DFT-r2SCAN predicts that Zr on top of InGaP₂(001) has an interfacial energy per unit area (γ_int) of -2.19 J m-2. DFT-r2SCAN gives ZrNi₃ on top of BP(001) an interfacial energy per unit area (γ_int) of 0.94 J m-2. DFT-r2SCAN predicts that K on top of SiGe(110) has an interfacial energy per unit area (γ_int) of 0.31 J m-2. DFT-r2SCAN gives FeGe on top of AlSb(001) an interfacial energy per unit area (γ_int) of 1.19 J m-2. DFT-r2SCAN predicts that MgPd on ZnO(0001) has an interfacial energy per unit area (γ_int) of -0.20 J m-2. DFT-r2SCAN gives WNi4 on AlN(0001) an interfacial energy per unit area (γ_int) of 2.64 J m-2. DFT-r2SCAN predicts that WSi2 on Si(001) has an interfacial energy per unit area (γ_int) of 1.71 J m-2. DFT-r2SCAN predicts that ScAs on top of InP(001) has an interfacial energy per unit area (γ_int) of 0.47 J m-2.